Crystal; Symmetry; System; Theory; Result
ordered Ta0.5Nb0.5C; C2/m; R-3m-type ordering; DFT (LDA); DOS within ~0.4 eV of E_F 0.339 states/eV per atom
Cr3Se4; R-3; at the lattice parameters of Mo3Se4; DFT-PBEsol; DOS within ~0.4 eV of E_F 0.764 states/eV per atom
Au3Ag4Pd2In3; P3m1; -; DFT-PBEsol; DOS within ~0.4 eV of E_F 0.331 states/eV per atom
AuCu2GaS4; Ama2; -; DFT-r2SCAN; "DOS within ~0.4 eV of E_F 0.558 states/eV per atom; energy difference ΔE with respect to the I-42m ordered configuration 3.878 meV per atom"
Ta5S8; C2/m; at 1.5 GPa; r2SCAN+D3(BJ); DOS within ~0.4 eV of E_F 0.310 states/eV per atom
Ti4GaC3; P63/mmc; +2% biaxial strain in the (0001) plane; DFT-r2SCAN; "DOS within ~0.4 eV of E_F 0.242 states/eV per atom; strain energy E_s 13.03 meV per atom; average in-plane normal stress (+ tensile, − compressive) 8.565 GPa"
ZrW2MoSe3S5; Pm; +1% [100] uniaxial strain; rev-vdW-DF2; "DOS within ~0.4 eV of E_F 0.311 states/eV per atom; strain energy E_s 0.984 meV per atom; tension-positive uniaxial stress 1.633 GPa"
VW3O8; Immm; -1.2% [001] uniaxial strain; DFT-r2SCAN; "DOS within ~0.4 eV of E_F 0.317 states/eV per atom; spin polarization around the Fermi energy -20.74 %; largest on-site spin moment 1.793 Bohr magnetons; strain energy E_s 2.796 meV per atom; tension-positive uniaxial stress -6.558 GPa"